compound; symmetry; functional; remark; magnetic moment [μB/atom]
CuSb; P63/mmc; r²SCAN+rVV10; -; 0.00
Ge3MoN3; P-3m1; r²SCAN; -; 0.00
Al11In6Sc4Mn3O36; P321; r²SCAN; the magnetic order is undecided; 0.07
PtY2P2S; C2/m; r²SCAN+rVV10; -; 0.00